{"formula": "AlO₃Si", "sg": "P3̄1m, No. 162", "case": "holes", "xc": "HSE06 with spin–orbit coupling", "largest ratio of power factor to scattering time at 300 K [×10¹⁰ W/(m K² s)]": 6.0, "largest ratio of power factor to scattering time at 600 K [×10¹⁰ W/(m K² s)]": 23, "largest ratio of power factor to scattering time at 900 K [×10¹⁰ W/(m K² s)]": 42}
{"formula": "BaEu2PdO5", "sg": "P4/mbm", "xc": "DFT (r2SCAN)", "closest Pd–O contact distance [Å]": 1.99, "closest Eu–O contact distance [Å]": 2.27, "closest Ba–O contact distance [Å]": 2.95}
{"formula": "ZB gallium monoarsenide", "xc": "DFT (r2SCAN)", "remark": "signs depend on the cell's orientation", "piezoelectric constant d14 [pC/N]": -4.0, "lab value": "piezoelectric coefficient d14 2.6 pC/N (cubic (-43m), single crystal)"}
{"formula": "CuGaSiSe4", "sg": "I-4", "xc": "DFT (r2SCAN)", "maximum polar-mode LO frequency ωLO [cm^-1]": 428}